We ran PET-OMat-S+D3(BJ) (machine-learned potential) on ZrSnO4 [P-3m1] (+1.5% biaxial strain in the (0001) plane) and found that its strain-induced change in total energy is 7.279 meV/atom and its half-trace of the in-plane stress tensor (compression negative) is 5.548 GPa.

When Mg5ZnO6 [P31m] (+1.5% shear strain between [11-20] and [0001]) is calculated with rigid-ion Morse (force field), the strain-induced change in total energy is 0.342 meV/atom and the shear stress σs is 0.610 GPa.

We ran GFN1-xTB (tight binding) on 3R-WS2 [R3m] (-0.8% uniaxial strain along [11-20]) and found that its strain-induced change in total energy is 0.677 meV/atom and its σ (uniaxial, tension positive) is -1.612 GPa.

When AgCrSeTe [R3m] (+3% biaxial strain in the (0001) plane, other dimensions held) is calculated with DFT-LDA (remark: doubtful: it includes the strain energy of another functional's geometry), the strain-induced change in total energy is 35.39 meV/atom.

When Ta2WC3 (tantalum tungsten carbide) [#12] (under uniaxial strain of -2.4% in the [010] direction) is calculated with PET-OMAD-S (machine-learned potential), the strain-induced change in total energy is 6.760 meV/atom and the σ (uniaxial, tension positive) is -8.548 GPa.

When CuAu-I ordered InGaAs2 [P-4m2] (+1.5% biaxial strain in the (001) plane, other dimensions held) is calculated with GGA-PBEsol, the strain-induced change in total energy is 4.502 meV/atom and the half-trace of the in-plane stress tensor (compression negative) is 1.913 GPa.

When CdY2P2Br2 [#160] (under biaxial strain of +1.5% in the (0001) plane) is calculated with r²SCAN, the strain-induced change in total energy is 3.478 meV/atom and the half-trace of the in-plane stress tensor (compression negative) is 1.309 GPa.

When bismuth oxyselenide [#139] (under uniaxial strain of -0.75% in the [001] direction) is calculated with GGA-PBEsol, the strain-induced change in total energy is 0.346 meV/atom and the σ (uniaxial, tension positive) is -0.798 GPa.

When ordered GeSe0.5Te0.5 [#8] (under uniaxial strain of +1.5% in the [010] direction, other dimensions fixed) is calculated with GGA-PBEsol, the strain-induced change in total energy is 1.652 meV/atom and the σ (uniaxial, tension positive) is 1.648 GPa.

When ordered InGa0.5Al0.5O3 [#146] (under +2.25% shear between [1-100] and [0001]) is calculated with SevenNet-0 (machine-learned potential), the strain-induced change in total energy is 0.998 meV/atom and the shear stress σs is 1.279 GPa.

When cubic cadmium(II) telluride (under uniaxial strain of +1% in the [111] direction) is calculated with WC, the strain-induced change in total energy is 0.527 meV/atom and the σ (uniaxial, tension positive) is 0.515 GPa.

We ran GGA-PBEsol on orthorhombic silver(I) selenide (under biaxial strain of -1.5% in the (001) plane) and found that its strain-induced change in total energy is 1.496 meV/atom and its half-trace of the in-plane stress tensor (compression negative) is -0.771 GPa.